DFT results

r2SCAN+rVV10, for its lowest face gives Mg₃Zr₄N₇ (I4/mmm) a surface energy of 1.28 J/m² and a work function of 2.62 eV.
r2SCAN, for its lowest face gives Mg₂NbO₂F₃ (Pmn2₁) a surface energy of 0.59 J/m².
r2SCAN, for its lowest face gives Po₂Te (P3̄m1) a surface energy of 0.11 J/m² and a work function of 4.46 eV.